Calculated properties

* α-cristobalite SiO2(101) with 4.9 single silanols per nm², reaction Si-O-H* + Zr(NMe2)4 → Si-O-Zr(NMe2)3* + HNMe2 (next cycle's ligand exchange; following O-H* + SiCl4 → O-SiCl3* + HCl and then O-SiCl3* + H2O → O-SiCl2(OH)* + HCl and then O-SiCl2(OH)* + H2O → O-SiCl(OH)2* + HCl and then O-SiCl(OH)2* + H2O → O-Si(OH)3* + HCl; the grafted Si is bonded to one O of the surface), 1.63 nm² cell: RPBE//r2SCAN+rVV10 (remark: not checked against measurements) adsorption energy before reaction (negative if bound) 0.12 eV, reaction energy (from the separated reactants to the separated products) -0.86 eV, reaction energy (from the separated reactants to the separated products, at the best site found) -0.88 eV, reaction energy (from the separated reactants to the adsorbed products, before desorption) -0.79 eV, desorption energy of the gaseous product -0.07 eV